Relaxed structures from a DFT study of interstitial As at the perfect screw dislocation in Si (Fd-3m)

They can include metastable forms and reference structures, such as a clean host or a free molecule. Learned potentials proposed many of the starting structures, and made any amorphous part.

The defect in the dipole's cell (AsSi576, charge -1), relaxed in r2SCAN:
577
Lattice="20.3435 -18.8596 1.9249 19.8426 18.8596 -1.9245 0 0 15.3992" pbc="T T T"
Si 28.873 9.833 -0.919
Si 13.283 8.962 -0.704
Si 26.642 9.084 -0.708
Si 13.279 6.607 -0.634
Si 15.504 9.766 -0.567
Si 24.412 13.01 -0.568
Si 17.761 5.866 -0.467
Si 24.413 5.928 -0.511
Si 19.971 9.034 -0.496
Si 22.191 9.843 -0.528
Si 15.505 12.125 -0.545
Si 22.19 12.201 -0.486
Si 17.722 12.93 -0.459
Si 19.976 6.679 -0.448
Si 17.789 3.514 -0.323
Si 17.704 15.286 -0.335
Si 19.914 16.101 -0.304
Si 19.847 18.453 -0.063
Si 13.575 -0.458 0.05
Si 15.739 0.36 -0.029
Si 39.054 0.384 -0.011
Si 5.597 0.441 0.079
Si 28.805 0.557 0.263
Si 24.658 -3.502 0.395
Si 13.513 -2.815 0.363
Si 5.485 2.784 0.355
Si 34.514 3.487 0.383
Si 26.88 -2.69 0.536
Si 32.285 2.7 0.543
Si 7.718 3.506 0.605
Si 11.307 -6.017 0.729
Si 11.325 -3.698 0.651
Si 7.712 5.881 0.698
Si 29.148 -6.67 0.827
Si 9.927 6.65 1.042
Si 29.904 6.77 1.025
Si 9.926 9.014 0.96
Si 29.995 9.105 0.986
Si 9.051 -6.671 1.061
Si 31.362 -5.896 1.161
Si 31.353 -3.516 1.244
Si 27.686 6.019 1.237
Si 12.16 9.76 1.175
Si 12.204 2.673 1.344
Si 27.692 3.701 1.306
Si 14.407 5.839 1.337
Si 25.534 9.856 1.262
Si 25.543 12.219 1.312
Si 6.765 -2.664 1.381
Si 16.631 6.634 1.429
Si 23.307 6.709 1.425
Si 16.628 8.988 1.37
Si 23.309 9.065 1.384
Si 18.845 9.801 1.426
Si 14.38 12.914 1.36
Si 4.547 -3.487 1.501
Si 33.58 -2.779 1.475
Si 14.424 3.481 1.488
Si 21.092 5.9 1.488
Si 18.841 12.156 1.46
Si 21.058 12.965 1.459
Si 10.29 -0.55 1.605
Si 18.909 2.729 1.638
Si 25.524 2.798 1.558
Si 21.116 3.544 1.623
Si 21.033 15.318 1.592
Si 33.464 -0.422 1.724
Si 25.504 0.438 1.843
Si 23.34 -0.383 1.917
Si 2.195 0.413 1.897
Si 12.41 0.351 1.884
Si 18.993 0.38 1.905
Si 35.696 0.366 1.878
Si 16.786 -0.435 1.954
Si 6.678 -0.34 2.026
Si 19.151 -16.125 2.172
Si 21.365 -15.31 2.195
Si 21.288 -3.542 2.209
Si 16.841 -2.788 2.187
Si 21.35 -12.955 2.328
Si 19.097 -6.701 2.338
Si 21.315 -5.896 2.348
Si 14.628 -3.592 2.293
Si 23.498 -2.724 2.255
Si 35.645 2.707 2.256
Si 4.359 3.572 2.28
Si 16.885 -12.216 2.362
Si 23.568 -12.151 2.404
Si 16.882 -9.859 2.422
Si 23.569 -9.793 2.437
Si 19.105 -9.058 2.379
Si 14.639 -5.945 2.423
Si 14.659 -13.014 2.488
Si 25.795 -6.631 2.508
Si 10.159 -2.772 2.517
Si 12.405 -9.079 2.646
Si 25.789 -8.986 2.573
Si 12.419 -6.731 2.643
Si 28.043 -3.497 2.572
Si 31.134 3.508 2.594
Si 28.031 -5.865 2.693
Si 8.813 2.865 2.652
Si 28.806 0.561 2.798
Si 31.146 5.866 2.761
Si 8.712 0.56 2.93
Si 11.059 5.844 3.034
Si 28.869 9.866 2.96
Si 32.508 -6.747 3.083
Si 7.932 -5.86 3.053
Si 28.893 2.867 3.108
Si 13.278 8.989 3.148
Si 7.948 -3.491 3.162
Si 30.253 -2.771 3.196
Si 11.062 3.479 3.178
Si 13.283 6.629 3.22
Si 26.618 6.735 3.217
Si 26.644 9.09 3.176
Si 15.508 9.762 3.273
Si 22.185 9.838 3.321
Si 15.508 12.113 3.285
Si 24.406 13.001 3.273
Si 34.711 -3.585 3.393
Si 17.751 5.861 3.382
Si 24.407 5.934 3.358
Si 19.968 6.674 3.401
Si 19.966 9.029 3.353
Si 22.185 12.195 3.362
Si 17.721 12.932 3.389
Si 36.925 -2.786 3.524
Si 3.398 -2.721 3.479
Si 15.561 2.693 3.471
Si 17.776 3.506 3.525
Si 24.43 3.58 3.482
Si 17.701 15.289 3.511
Si 19.911 16.103 3.547
Si 22.228 2.764 3.574
Si 26.773 -0.34 3.71
Si 3.243 -0.381 3.812
Si 36.876 -0.433 3.751
Si 15.612 0.352 3.83
Si 22.295 0.414 3.833
Si 32.496 0.367 3.806
Si 39.083 0.383 3.815
Si 19.838 18.453 3.808
Si 13.386 -0.463 3.932
Si 20.107 -0.408 3.859
Si 5.408 0.436 3.894
Si 22.493 -16.097 4.093
Si 18.023 -15.345 4.129
Si 17.96 -3.573 4.128
Si 20.172 -2.758 4.106
Si 30.386 -0.552 4.111
Si 24.645 -3.49 4.24
Si 13.499 -2.806 4.213
Si 5.471 2.793 4.205
Si 18.005 -12.989 4.269
Si 24.689 -12.934 4.331
Si 20.228 -12.182 4.262
Si 20.226 -9.825 4.306
Si 22.448 -9.02 4.348
Si 15.761 -6.728 4.336
Si 22.445 -6.661 4.297
Si 17.98 -5.927 4.258
Si 34.51 3.487 4.251
Si 15.762 -9.084 4.366
Si 24.668 -5.853 4.391
Si 26.864 -2.667 4.354
Si 32.29 2.68 4.42
Si 13.529 -12.229 4.455
Si 26.912 -12.154 4.501
Si 13.54 -9.879 4.516
Si 26.913 -9.8 4.513
Si 11.264 -3.52 4.466
Si 7.656 3.681 4.491
Si 11.266 -5.893 4.569
Si 7.672 5.999 4.562
Si 29.15 -6.691 4.68
Si 30.01 6.66 4.742
Si 29.142 -9.049 4.757
Si 9.929 9.018 4.811
Si 30.018 9.025 4.802
Si 9.043 -6.638 4.934
Si 9.923 6.661 4.887
Si 31.402 -6.028 4.997
Si 31.416 -3.708 5.059
Si 27.793 5.887 5.068
Si 12.159 9.764 5.051
Si 25.517 9.881 5.115
Si 6.773 -2.694 5.204
Si 12.213 2.644 5.223
Si 27.801 3.512 5.153
Si 14.406 5.828 5.185
Si 16.625 8.99 5.221
Si 23.301 9.069 5.238
Si 25.526 12.234 5.168
Si 14.399 12.862 5.205
Si 4.551 -3.502 5.34
Si 33.605 -2.827 5.331
Si 14.431 3.466 5.343
Si 21.081 5.903 5.34
Si 16.629 6.633 5.282
Si 23.293 6.712 5.281
Si 18.845 9.8 5.275
Si 18.844 12.157 5.307
Si 21.063 12.968 5.308
Si 25.571 2.786 5.397
Si 21.042 15.325 5.438
Si 8.693 0.53 5.451
Si 18.9 2.73 5.486
Si 21.108 3.549 5.474
Si 33.673 -0.468 5.629
Si 6.572 -0.371 5.731
Si 18.975 0.379 5.733
Si 25.692 0.441 5.66
Si 35.833 0.356 5.737
Si 16.784 -0.439 5.759
Si 23.467 -0.376 5.761
Si 2.2 0.411 5.795
Si 12.307 0.32 5.879
Si 19.164 -16.128 6.013
Si 21.376 -15.317 6.039
Si 16.833 -2.789 6.029
Si 14.623 -3.598 6.138
Si 21.298 -3.533 6.063
Si 23.514 -2.718 6.113
Si 35.679 2.696 6.096
Si 4.356 3.571 6.136
Si 21.356 -12.962 6.173
Si 16.883 -12.215 6.222
Si 19.104 -9.054 6.231
Si 19.1 -6.697 6.192
Si 21.32 -5.89 6.2
Si 14.66 -13.016 6.335
Si 23.575 -12.158 6.252
Si 16.882 -9.858 6.276
Si 23.569 -9.802 6.285
Si 14.637 -5.952 6.266
Si 25.796 -9.021 6.416
Si 12.411 -6.729 6.443
Si 25.79 -6.659 6.352
Si 28.009 -3.508 6.392
Si 8.821 2.752 6.358
Si 12.407 -9.085 6.459
Si 28.014 -5.874 6.534
Si 10.166 -2.88 6.512
Si 31.133 3.457 6.496
Si 30.366 -0.582 6.633
Si 31.147 5.83 6.587
Si 10.27 -0.575 6.783
Si 28.885 9.82 6.775
Si 7.911 -5.848 6.918
Si 30.261 -2.892 6.899
Si 11.041 5.841 6.878
Si 32.507 -6.744 6.978
Si 7.916 -3.485 7.046
Si 11.029 3.474 7
Si 26.64 6.727 6.986
Si 13.282 8.959 6.997
Si 26.651 9.076 6.989
Si 28.911 2.764 7.099
Si 13.277 6.605 7.066
Si 15.506 9.755 7.132
Si 24.407 13.012 7.137
Si 34.744 -3.66 7.218
Si 17.757 5.87 7.236
Si 24.426 5.925 7.186
Si 19.967 9.036 7.206
Si 22.187 9.845 7.175
Si 15.512 12.108 7.151
Si 22.185 12.203 7.217
Si 17.725 12.922 7.241
Si 3.416 -2.723 7.323
Si 15.577 2.701 7.329
Si 24.447 3.571 7.316
Si 19.973 6.68 7.257
Si 36.932 -2.802 7.382
Si 22.236 2.764 7.411
Si 17.786 3.517 7.379
Si 17.709 15.276 7.364
Si 19.917 16.098 7.397
Si 32.417 0.294 7.513
Si 36.89 -0.45 7.64
Si 22.298 0.411 7.64
Si 19.856 18.45 7.639
Si 3.374 -0.379 7.672
Si 20.09 -0.407 7.687
Si 26.673 -0.374 7.704
Si 15.738 0.36 7.672
Si 39.074 0.378 7.687
Si 13.574 -0.458 7.75
Si 5.598 0.441 7.778
Si 22.487 -16.096 7.954
Si 18.044 -15.344 7.973
Si 17.952 -3.568 7.975
Si 20.165 -2.757 7.952
Si 28.793 0.535 7.971
Si 18.021 -12.991 8.114
Si 20.238 -12.183 8.106
Si 22.445 -6.667 8.147
Si 17.973 -5.924 8.108
Si 24.652 -3.509 8.094
Si 13.512 -2.816 8.064
Si 5.485 2.784 8.055
Si 34.532 3.461 8.082
Si 24.694 -12.934 8.188
Si 20.229 -9.828 8.153
Si 15.757 -9.085 8.218
Si 22.45 -9.023 8.195
Si 15.753 -6.728 8.188
Si 24.667 -5.867 8.238
Si 26.874 -2.7 8.231
Si 13.528 -12.23 8.304
Si 11.324 -3.699 8.35
Si 32.337 2.599 8.268
Si 7.717 3.505 8.305
Si 26.908 -12.136 8.399
Si 13.527 -9.865 8.36
Si 26.91 -9.787 8.391
Si 11.307 -6.018 8.428
Si 7.711 5.879 8.398
Si 29.144 -6.685 8.525
Si 29.982 6.673 8.536
Si 29.145 -9.046 8.608
Si 9.925 6.647 8.743
Si 9.925 9.01 8.661
Si 30.025 9.033 8.651
Si 9.054 -6.68 8.761
Si 31.362 -5.93 8.858
Si 31.359 -3.563 8.931
Si 27.744 6 8.901
Si 12.16 9.753 8.879
Si 12.202 2.674 9.044
Si 27.751 3.682 8.972
Si 14.405 5.84 9.039
Si 25.541 9.851 8.957
Si 25.545 12.215 9.01
Si 33.623 -2.946 9.14
Si 6.762 -2.661 9.086
Si 16.627 6.638 9.135
Si 23.32 6.708 9.122
Si 16.624 8.992 9.079
Si 23.313 9.064 9.082
Si 18.842 9.8 9.128
Si 14.391 12.878 9.067
Si 4.543 -3.485 9.204
Si 25.566 2.793 9.247
Si 14.422 3.483 9.189
Si 21.1 5.901 9.188
Si 18.838 12.155 9.164
Si 21.055 12.965 9.163
Si 33.586 -0.641 9.321
Si 10.288 -0.549 9.305
Si 18.911 2.731 9.336
Si 21.121 3.545 9.319
Si 21.031 15.318 9.297
Si 25.519 0.435 9.547
Si 23.351 -0.382 9.622
Si 35.729 0.334 9.571
Si 2.201 0.413 9.598
Si 12.409 0.351 9.584
Si 18.993 0.381 9.605
Si 16.786 -0.435 9.654
Si 6.676 -0.337 9.728
Si 19.156 -16.131 9.87
Si 21.368 -15.311 9.895
Si 21.289 -3.543 9.908
Si 16.84 -2.788 9.887
Si 21.359 -12.956 10.021
Si 19.097 -6.704 10.038
Si 21.315 -5.897 10.047
Si 14.628 -3.594 9.993
Si 23.5 -2.725 9.956
Si 35.641 2.684 9.959
Si 4.36 3.573 9.981
Si 16.898 -12.226 10.065
Si 23.575 -12.151 10.1
Si 16.884 -9.867 10.122
Si 23.571 -9.793 10.135
Si 19.105 -9.061 10.078
Si 14.638 -5.948 10.124
Si 14.679 -13.033 10.165
Si 25.796 -6.631 10.207
Si 10.158 -2.772 10.216
Si 12.417 -9.089 10.332
Si 25.79 -8.987 10.272
Si 12.419 -6.74 10.338
Si 28.047 -3.498 10.267
Si 28.033 -5.867 10.39
Si 8.813 2.866 10.352
Si 31.157 3.43 10.372
Si 31.154 5.862 10.39
Si 28.824 0.579 10.485
Si 8.712 0.561 10.631
Si 28.889 9.832 10.625
Si 7.934 -5.865 10.749
Si 11.058 5.845 10.736
Si 32.51 -6.757 10.789
Si 28.892 2.881 10.835
Si 7.949 -3.495 10.862
Si 30.269 -2.791 10.878
Si 11.062 3.479 10.878
Si 13.282 6.629 10.923
Si 26.662 6.724 10.89
Si 13.276 8.991 10.855
Si 26.658 9.08 10.866
Si 24.437 5.931 11.048
Si 15.505 9.767 10.988
Si 22.187 9.836 11.019
Si 15.503 12.12 11.012
Si 24.407 12.999 10.971
Si 34.73 -3.635 11.105
Si 17.753 5.862 11.082
Si 19.971 6.673 11.098
Si 19.967 9.028 11.053
Si 22.186 12.193 11.062
Si 17.718 12.931 11.095
Si 36.932 -2.804 11.226
Si 3.396 -2.72 11.183
Si 15.561 2.693 11.169
Si 17.777 3.506 11.223
Si 24.445 3.577 11.165
Si 17.697 15.287 11.222
As 32.603 0.229 11.334
Si 22.238 2.765 11.265
Si 19.907 16.102 11.253
Si 26.795 -0.34 11.418
Si 36.89 -0.45 11.454
Si 3.243 -0.38 11.516
Si 15.611 0.352 11.529
Si 22.299 0.416 11.532
Si 39.091 0.377 11.519
Si 19.834 18.452 11.518
Si 13.386 -0.464 11.631
Si 20.11 -0.406 11.557
Si 5.407 0.437 11.598
Si 22.494 -16.097 11.794
Si 18.024 -15.362 11.832
Si 17.963 -3.571 11.827
Si 20.175 -2.757 11.805
Si 30.399 -0.569 11.772
Si 24.651 -3.489 11.939
Si 13.498 -2.806 11.911
Si 5.471 2.794 11.907
Si 18.031 -13.003 11.957
Si 24.69 -12.933 12.031
Si 20.244 -12.187 11.956
Si 20.229 -9.829 12.004
Si 22.45 -9.021 12.047
Si 15.765 -6.726 12.036
Si 22.447 -6.661 11.996
Si 17.983 -5.925 11.957
Si 34.478 3.449 11.958
Si 13.566 -12.223 12.13
Si 15.772 -9.081 12.064
Si 24.671 -5.852 12.09
Si 26.874 -2.669 12.056
Si 26.913 -12.154 12.202
Si 13.553 -9.872 12.207
Si 26.914 -9.799 12.214
Si 11.264 -3.523 12.163
Si 7.657 3.682 12.192
Si 11.268 -5.897 12.262
Si 32.236 2.506 12.299
Si 7.671 6.001 12.264
Si 29.149 -6.689 12.381
Si 29.982 6.689 12.442
Si 29.142 -9.047 12.457
Si 31.985 4.956 12.488
Si 9.929 9.023 12.512
Si 30.026 9.053 12.505
Si 9.053 -6.663 12.617
Si 9.923 6.665 12.588
Si 31.401 -6.025 12.699
Si 31.408 -3.705 12.766
Si 27.779 5.889 12.791
Si 12.158 9.775 12.754
Si 25.524 9.875 12.805
Si 6.774 -2.696 12.904
Si 12.213 2.643 12.922
Si 27.772 3.52 12.856
Si 14.406 5.827 12.886
Si 16.626 8.99 12.927
Si 23.306 9.066 12.931
Si 25.531 12.228 12.862
Si 14.383 12.908 12.926
Si 4.552 -3.504 13.039
Si 33.605 -2.847 13.021
Si 14.432 3.465 13.042
Si 21.088 5.903 13.033
Si 16.629 6.633 12.984
Si 23.304 6.71 12.968
Si 18.847 9.8 12.976
Si 18.844 12.157 13.01
Si 21.064 12.968 13.008
Si 25.551 2.788 13.099
Si 21.042 15.324 13.141
Si 8.693 0.53 13.152
Si 18.903 2.73 13.18
Si 21.111 3.549 13.165
Si 33.676 -0.501 13.332
Si 6.573 -0.372 13.432
Si 18.974 0.379 13.429
Si 25.697 0.445 13.36
Si 35.829 0.359 13.42
Si 16.784 -0.438 13.456
Si 23.47 -0.374 13.459
Si 2.197 0.411 13.5
Si 12.307 0.32 13.578
Si 19.165 -16.133 13.716
Si 21.377 -15.319 13.741
Si 16.835 -2.787 13.727
Si 14.624 -3.595 13.836
Si 21.301 -3.532 13.761
Si 23.518 -2.716 13.812
Si 35.667 2.7 13.803
Si 4.356 3.572 13.837
Si 21.359 -12.963 13.875
Si 16.922 -12.221 13.899
Si 19.109 -9.055 13.929
Si 19.103 -6.697 13.89
Si 21.322 -5.888 13.898
Si 14.677 -13.013 14.044
Si 23.577 -12.157 13.953
Si 16.889 -9.862 13.97
Si 23.571 -9.8 13.985
Si 14.64 -5.948 13.963
Si 25.798 -9.016 14.116
Si 12.412 -6.721 14.14
Si 25.793 -6.653 14.052
Si 28.013 -3.495 14.094
Si 8.822 2.752 14.058
Si 12.42 -9.076 14.152
Si 28.017 -5.863 14.235
Si 10.168 -2.883 14.209
Si 30.382 -0.544 14.299
Si 31.005 3.633 14.29
Si 10.271 -0.577 14.482
Si 31.088 6.07 14.485
Si 7.918 -5.859 14.604
Si 30.26 -2.855 14.601
Si 11.042 5.842 14.577
Si 32.504 -6.729 14.685
Si 7.92 -3.495 14.739
Si 11.031 3.475 14.7
Si 26.62 6.737 14.7
Si 28.828 2.811 14.83
Si 34.713 -3.596 14.964
Si 3.417 -2.723 15.022
Si 15.579 2.7 15.028
Si 24.427 3.574 15.016
Si 36.921 -2.788 15.087
Si 32.402 0.397 15.144
Si 22.222 2.764 15.109
Si 22.293 0.413 15.335
Si 3.374 -0.379 15.374
Si 20.088 -0.407 15.383
Si 26.681 -0.358 15.405
Si 36.862 -0.438 15.351
Si 20.167 -2.755 15.65
Si 22.487 -16.095 15.657
Si 18.036 -15.343 15.672
Si 17.955 -3.564 15.673
Si 18.018 -12.989 15.815
Si 20.236 -12.182 15.808
Si 22.446 -6.664 15.847
Si 17.979 -5.918 15.806
Si 24.692 -12.932 15.891
Si 20.229 -9.826 15.854
Si 15.772 -9.072 15.91
Si 22.45 -9.021 15.895
Si 15.76 -6.718 15.885
Si 24.67 -5.862 15.938
Si 13.54 -12.172 16.027
Si 26.907 -12.132 16.1
Si 13.535 -9.818 16.067
Si 26.912 -9.781 16.091
Si 29.148 -9.035 16.308
